DFT results

rev-vdW-DF2 run on subsurface interstitial N under the Si-terminated tetragonal WSi2(112) surface, the most weakly bound atom of an adsorbed layer of 4.8 N atoms/nm² (4 per cell), with the others left on the surface, most stable site up to 2.15 Å deep finished: lowest of the three vibrational frequencies of N (host atoms fixed) = 355 cm⁻¹, median of the three nitrogen vibration frequencies in the rigid-lattice approximation = 407 cm⁻¹, highest of three vibrational eigenfrequencies with only the N atom free to move = 788 cm⁻¹
HSE06 run on an N vacancy near the interface of Al2O3 on Al0.25Ga0.75N(0001), 6.1 Å into the Al0.25Ga0.75N from interface 2, the N face, (000-1), of Al0.25Ga0.75N against Al2O3, at a site bonded to 4 Ga (remark: one site in one model) finished: total spin magnetic moment (q = +1) = 0.00 μB, shortest Ga-Ga distance across the vacancy in charge state +1 = 3.08 angstrom
HSE06 ΔSCF on r²SCAN+rVV10 geometries run on a-HfO2 (6.7 F/nm²), surface Hf atom (bonded to 5 O and F, and to O of the adsorbate; 3.9 Å below the adsorbate-free surface's top heavy atom; one of 2 alike) beside adsorbed atomic O, coverage 0.84 per nm² (remark: its lab check passed, but had no case like this; one small patch, and a learned potential made the glass; the surface is metastable, as it has a lower form; a bond of the surface opens; less sure for a transition metal in a compound) finished: Hf 4f7/2 chemical shift referenced to the substrate's own Hf 4f7/2 line = 0.51 eV
ωB97M-V/SMD//B3LYP-D4 run on Si–Ge bond cleavage in Si(GeH3)(OH)2-GeH3 (a cluster model of SiGe) by F⁻ in aqueous solution, 2 further explicit waters, etchant at 1 mol/L, associative path (remark: this method missed its lab check) finished: relative electronic energy of the product complex (separated reactants set to zero) = -131.9 kJ mol⁻¹
RPBE//r²SCAN+rVV10 run on otherwise H-covered Ge(001) with a (2×1) reconstruction, reaction Br* + H* → HBr(g) (recombinative desorption) at facing atoms of two dimer rows (Ge-Br and Ge-H), 2.56 nm² cell (remark: not checked against measurements; its electronic state is in doubt) finished: reaction energy to the separated products = 2.06 eV, pre-desorption reaction energy (to adsorbed products) = 2.10 eV, desorption energy of the gas-phase product = -0.04 eV
ωB97X-D3(BJ) run on intermediate species in the vapor-phase ligand exchange of MoOCl3 with Zn(C2H5)2 producing MoO(C2H5)Cl2 and Zn(C2H5)Cl, doublet, with both the old and the new bonds, off the path finished: entropy change from the isolated reactants at 298 K and 1 bar = -189.2 J/(mol K), bond length d_Cl–Zn of the additional bond between the two reacting species = 2.59 angstrom, Cl-Zn MBO (additional reactant–reactant bond) = 0.29, overall charge on the first reactant's atoms by Hirshfeld (stockholder) partitioning = -0.16 e, net spin population on the first reactant fragment = 0.98
r2SCAN run on indium zinc oxide (amorphous, 5 In per 1 Zn), Zn atom (bonded to 3 O; to 4 O without the defect; 1.59 Å from the defect) (the lower in shift of 2 such) at an O vacancy (charge 0; the missing O was bonded to 1 In and 2 Zn; nearest metals Zn at 1.6 Å, Zn at 1.6 Å, In at 1.8 Å, In at 3.1 Å and In at 3.6 Å) (remark: not checked against measurements; a learned potential made the glass; with the core hole its sign may differ) finished: initial-state zinc 1s core-electron binding energy minus its mean value in the film without defects = 0.73 eV, initial-state Zn 1s core-level binding energy shift relative to the same atom in the defect-free structure = 1.17 eV
PBEsol on r²SCAN geometries run on nickel monoaluminide [No. 221], Cd diffusion by exchange with a vacancy, on Al's site, paired with a vacancy of Al (remark: not checked against measurements; in the lowest pair an atom of Ni has filled the Al vacancy and left its own site empty) finished: solute–vacancy binding energy (positive = attractive) = 0.28 eV
ωB97X-D3(BJ) run on gaseous Sn(CH3S)(CH3)3 finished: magnitude of the dipole moment = 2.20 D
harmonic transition-state theory on optB88-vdW//rev-vdW-DF2 run on reaction Pt(CH3)2(CO)2* → Pt(CH3)2(CO)* + CO* on Si-terminated PtSi(011) (axes b < a < c) precovered with 3.8 N(CH3)2 per nm², 1.58 nm² cell (remark: the same calculation in rev-vdW-DF2 missed its lab check on clean surfaces' barriers; may be too fast, as any rise to the separated fragments isn't counted) finished: log10(kf/s⁻¹) at 200 °C = 9.5, log10(kf/s⁻¹) at 300 °C = 10.3, log10(kf/s⁻¹) at 400 °C = 10.8, decadic logarithm of the reactive sticking coefficient at 300 °C in the absence of blocking by the layer = -2.0
rev-vdW-DF2 run on reaction Al(CH3)* → Al* + CH3* on Al/Rh-terminated RhAl(110) precovered with 4.0 Cl per nm², 1.01 nm² cell (remark: this method puts whole depositions too far uphill; the layer rearranges into a higher form than its reference, and a lower one may exist; an adsorbed state may be short-lived) finished: reaction energy with each species adsorbed separately = 1.43 eV
r²SCAN+rVV10 run on ordered GeSe0.75S0.25 [No. 2], point defect Sb_S, an ordered alloy finished: antimony Bader net charge at a total defect charge of 0 = -0.14 e, antimony Bader net charge at a total defect charge of -1 = -0.24 e